Computed values

According to LDA, a nanosheet of ZrSnO4 has a formation energy of -2.61 eV/atom.
According to MACE-MPA-0 (machine-learned potential), TaNb7N8 [Fmm2] has a formation energy of -1.09 eV/atom.
According to LDA, HfZrO4 [Pmmn] has a formation energy of -3.90 eV/atom.
At the GGA-PBEsol level, Sc2NiSe4 [Fd-3m] (remark: not the ground state; doubtful: it includes the strain energy of another functional's geometry) shows a formation energy of -1.15 eV/atom.
According to GGA-PBE, Na3CuI4 [R-3m] has a formation energy of -1.00 eV/atom.
According to PBE+SOC, Mg6S3Se2Te [Cm] (remark: doubtful: it includes the strain energy of another functional's geometry) has a formation energy of -1.27 eV/atom.
According to PW91, WTaIrPt [Pmm2] (remark: doubtful: it includes the strain energy of another functional's geometry) has a formation energy of -0.40 eV/atom.
According to PBE+D3(BJ), SnP2 [Pa-3] has a formation energy of -0.05 eV/atom.
At the GGA-PBEsol level, hexagonal YPdAl [P-62m] shows a formation energy of -0.89 eV/atom.
According to MACE-MPA-0 (machine-learned potential), Li2CdSiSe4 [I-4] has a formation energy of -0.84 eV/atom.
At the GGA-PBEsol level, ScPb2PS6 [Fm-3m] shows a formation energy of -0.47 eV/atom.
According to GGA-PBEsol, LiRuIn2 [Fm-3m] has a formation energy of -0.17 eV/atom.
According to LDA, CdSnO2 [I4mm] has a formation energy of -1.28 eV/atom.
According to PET-OMat-S (machine-learned potential), Fe2MnPd3Ni2 [Amm2] (remark: not the ground state) has a formation energy of -0.06 eV/atom.
According to SevenNet-l3i5 (machine-learned potential), ordered Zr0.5Ti0.5O2 [P21212] has a formation energy of -3.14 eV/atom. Experiment gives ZrTiO4 (Pbcn) a formation enthalpy of -2024.1 kJ/mol (298 K).
At the PBE+D3 level, ordered MgSn0.5Ge0.5O3 [R3] (remark: doubtful: it includes the strain energy of another functional's geometry) shows a formation energy of -2.17 eV/atom.
At the WC level, La2PdCoSi4 [Amm2] (remark: doubtful: it includes the strain energy of another functional's geometry) shows a formation energy of -0.74 eV/atom.
At the rev-vdW-DF2 level, PbCdSe2 [Pmn21] shows a formation energy of -0.40 eV/atom.
At the LAK level, NbReS2Te2 [Pmn21] (remark: doubtful: it includes the strain energy of another functional's geometry) shows a formation energy of -0.49 eV/atom.
According to PBE+D3, brownmillerite Sr2In2O5 [Ima2] has a formation energy of -2.15 eV/atom.
According to GGA-PBEsol, BaIn2HfO6 [P4/mmm] has a formation energy of -1.87 eV/atom.
According to vdW-DF-cx, LuVHg [Fmm2] (remark: doubtful: it includes the strain energy of another functional's geometry) has a formation energy of -0.11 eV/atom.
At the GGA-PBEsol level, BiAlH6 [Fm-3m] shows a formation energy of 0.29 eV/atom.
At the r²SCAN level, In5Al2P4As3 [R3m] (remark: doubtful: it includes the strain energy of another functional's geometry) shows a formation energy of -0.43 eV/atom.